Computed values

## surface-hydroxylated m-ZrO2(-111) (4.5 OH_br/nm²), Si atom (in ClH2Si; bonded to 2 H and Cl, and to 2 O of the surface) of the adsorbed product of the step O-H* + SiH2Cl2 → O-SiH2Cl* + HCl, surface coverage 0.75 nm⁻²
r²SCAN+rVV10 results
remark: the product may have lower forms
shortest Si-H bond distance: 1.48 Å
max. Si-H bond distance: 1.61 Å
d(Si–Cl): 2.31 Å
shortest adsorbate–surface Si–O distance: 1.63 Å
longest Si–O(surf) bond length: 1.72 Å
z − z(top heavy atom of the adsorbate-free surface): 0.7 Å

## hydroxylated wurtzite ZnO(0001), with 5.6 bridging OH per nm², Si atom (bonded to 3 H and N) of intact adsorbed trisilylamine, coverage 0.92 per nm²
r²SCAN+rVV10 results
remark: the slab has an unscreened polarization field; at best metastable, as a reacted form is lower; a bond of the surface opens
shortest Si-H bond distance: 1.49 Å
max. Si-H bond distance: 1.57 Å
d(Si–N): 1.78 Å
z − z(top heavy atom of the adsorbate-free surface): 1.3 Å

## clean Cu(111) surface, Si atom (bonded to 3 H and N, and to 2 Cu of the surface) of intact adsorbed SiH3(NEt2), surface coverage 1.14 nm⁻²
r²SCAN+rVV10 results
shortest Si-H bond distance: 1.49 Å
max. Si-H bond distance: 1.67 Å
d(Si–N): 1.79 Å
bond length between adsorbate Si and surface Cu: 2.32 Å
z − z(top heavy atom of the adsorbate-free surface): 1.9 Å